According to r²SCAN, Ir4Ge5 (No. 116) has a calculated band gap Eg of 0.22 eV.